Computed values

Formula, Symmetry, Case, Theory, Result
hexagonal MoNi5, P-62m, -, r2SCAN, volume per atom 11.2 Å^3/atom
CuGa2Te4, P-42m, -, PET-OMAD-S (machine-learned potential), bulk modulus 37 GPa
Au9AgIn2, I4/mmm, I4/mmm order with 56% unlike pairs, r2SCAN, volume per atom 18.1 Å^3/atom
orthorhombic Pb5Sn2Se7, Immm, "Immm ordered phase, 43% dissimilar pairs", HSE06, computed E_g 0.31 eV